First-principles data

WFe7 (space group Im-3m, #229), under +1.5% shear between [110] and [001] | MACE-MPA-0 (machine-learned potential) | energy relative to the unstrained cell: 1.044 meV/atom | shear stress: 1.841 GPa
beta-tin nitride (space group P6_3/m, #176), -2% [0001] uniaxial strain | DFT-PBEsol | energy relative to the unstrained cell: 4.767 meV/atom | uniaxial stress, positive in tension: -4.567 GPa
Rb3TaO8 (space group I-42m), +2.4% uniaxial strain along [100] | DFT (r2SCAN) | energy relative to the unstrained cell: 1.846 meV/atom | uniaxial stress, positive in tension: 1.571 GPa
Hf3CN2 (space group P2_1/m, #11), +2% isotropic strain within the (001) plane | DFT (r2SCAN) (remark: doubtful) | energy relative to the unstrained cell: 15.67 meV/atom
AuYO2 (space group P6_3/mmc, #194), +3% biaxial strain parallel to (0001), zero out-of-plane strain | DFT-PBE | energy relative to the unstrained cell: 19.09 meV/atom | mean in-plane stress, positive in tension: 5.925 GPa
C49 titanium disilicide, +1.5% isotropic strain within the (001) plane | DFT-PBEsol | energy relative to the unstrained cell: 4.858 meV/atom | mean in-plane stress, positive in tension: 3.836 GPa
TaCs3O8 (space group I-42m, #121), +3% biaxial strain parallel to (110), zero out-of-plane strain | PET-OMat-S (machine-learned potential) | energy relative to the unstrained cell: 5.535 meV/atom | mean in-plane stress, positive in tension: 1.312 GPa
Ca2Sc2CAs2 (space group P-6m2), +2.4% uniaxial strain along [0001] | DFT (r2SCAN) | energy relative to the unstrained cell: 4.774 meV/atom | uniaxial stress, positive in tension: 2.643 GPa
AlGaIn2O6 (space group Cm, #8), +2% isotropic strain within the (001) plane | DFT-PBE | energy relative to the unstrained cell: 5.158 meV/atom | mean in-plane stress, positive in tension: 3.651 GPa
Al2Mg3N4 (space group C2/c, #15), +3% isotropic strain within the (100) plane | SevenNet-0 (machine-learned potential) | energy relative to the unstrained cell: 12.83 meV/atom | mean in-plane stress, positive in tension: 5.841 GPa
Mo5B6 (space group Cmmm), +3% biaxial strain in the (001) plane | MACE-MPA-0 (machine-learned potential) | energy relative to the unstrained cell: 33.30 meV/atom | mean in-plane stress, positive in tension: 17.11 GPa
fluorite-type PtAl2 (space group Fm-3m), -2% biaxial strain in the (001) plane | MEAM (force field) | energy relative to the unstrained cell: -33.65 meV/atom | mean in-plane stress, positive in tension: 9.386 GPa